Calculated properties

When Hf₂Ti₃CN₄ (R3m) (-3% biaxial strain parallel to (0001), zero out-of-plane strain) is calculated with MACE-MPA-0 (machine-learned potential), the energy relative to the unstrained cell is 41.43 meV/atom and the mean in-plane stress, positive in tension is -22.34 GPa.
When Sr2ZnTeO6 (I4/m) is calculated with PBE+U+D3(BJ) (remark: doubtful), the hole mass (harmonic mean over directions) is 1.840 m_e.